Computed values

* pristine W(110), O atom (in C5MoO5; bonded to C, and to 2 W of the surface) of the adsorbed product of the step Mo(CO)6 → Mo(CO)5* + CO*, adsorbed at a surface density of 0.88 × 10¹⁴ per cm²: r2SCAN+rVV10 (remark: the product may have lower forms) d_O-C 1.39 Å, smallest r(O–W) to a substrate atom 2.11 Å, d_max(O–W) to the surface 2.23 Å, perpendicular height above the outermost heavy atom of the adsorbate-free substrate 1.7 Å
* [La(SO4)(H2O)7]+ in aqueous media, capped square antiprismatic, singlet, ligand bound by 2 sulfuryl O; ligand, in any protonation state: sulfate: ωB97M-V/SMD//B3LYP-D4 with no outer waters highest occupied orbital eigenvalue ε_H -10.013 eV, lowest virtual orbital energy ε_L (possibly a diffuse state) 0.305 eV, solvation energy ΔE_solv in implicit solvent -621.4 kJ mol⁻¹, dipole moment (origin at the center of mass) 28.06 D
* *CH3C(C)CHC(C)CH2 → *CH3C(C)CHC(C)CH + *H over Ru(0001): optB88-vdW//rev-vdW-DF2 (remark: the same calculation in rev-vdW-DF2 missed its lab check) forward activation barrier from the adsorbed reactant 0.82 eV
* Ru2Si [Pnma, no. 62], V_Ru, site with mult. 4 and site symm. .m., lowest in energy of those found: RPBE + dilute-defect thermodynamics (remark: the same calculation in r2SCAN missed its lab check on diffusion in compounds) effective formation energy at 300 °C in the stoichiometric crystal 1.38 eV, apparent defect formation energy at 300 °C, 0.2 at.% excess Ru 1.72 eV, apparent defect formation energy at 300 °C, 0.2 at.% excess Si 1.05 eV
* amorphous InGaZnO4 of low density (5.24 g/cm³), O atom (bonded to 2 In, 1 Ga and 1 Zn; 3.39 Å from the defect) at interstitial H (charge +1; as a hydroxyl; nearest metals Zn at 2.4 Å, In at 2.6 Å, In at 2.9 Å, In at 3.1 Å and Ga at 3.2 Å): r2SCAN meta-GGA (remark: not checked against measurements; a learned potential made the glass; without the cell's charged background, about 0.2 eV higher per unit of positive charge; with the core hole its sign may differ) O 1s binding energy shift in the initial-state approximation, relative to the O mean in the pristine film 0.88 eV, defect-induced initial-state shift in the O 1s binding energy of the same atom 0.36 eV
* the gas-phase dissociative electron attachment e⁻ + WCl5(OH2) → WCl4(OH2)⁻ + Cl: ωB97M-V//ωB97X-D3(BJ) (remark: not checked against measurements; far from the other functionals) thermochemical threshold at 0 K 0.26 eV
* BPSG with an atomic ratio B:P:Si = 3:2:14 (modeled as Si28B6P4O75), reaction B-O + H2 → B-H + H-O of one molecule with one B-O bond, attack on B with 3 O ligands, at one bond of length 1.37 Å selected for a low TS, leaving O attached to 1 B and 1 Si at 129° relative to the bond: r2SCAN+rVV10 (remark: this method missed its lab check on reaction energies; the glass is a bond-switching model) ΔG_rxn (25 °C, each gas at 1 bar) 1.01 eV, ΔG_rxn (400 °C, each gas at 1 bar) 1.50 eV, ΔG_rxn (900 °C, each gas at 1 bar) 2.17 eV
* oxygen vacancy near the a-ZrO2/a-Al2O3 interface, site with 1 Al and 3 Zr neighbors in amorphous ZrO2, 0.6 Å away from interface 2: r2SCAN meta-GGA (remark: one site in one model; a metastable level in HSE06; a nearby site is lower; a lower state of another sort isn't counted; a lower structure may be missing; the same calculation in HSE06 missed its lab check) defect level (+2/+1) above E_V of a-ZrO2 2.79 eV